DFT results

We ran r2SCAN+rVV10 on cubic SrF₂(111) deposited on rock-salt MgO(100) and found that its W_sep is 0.467 J m⁻², its shortest film–substrate distance is 2.13 Å and its interface dipole is -0.203 eV. We ran r2SCAN+rVV10 on hexagonal MnAs(101̄1) deposited on hexagonal BN(0001), fit 2 (remark: this method failed a lab check: work of separation) and found that its W_sep is 0.424 J m⁻².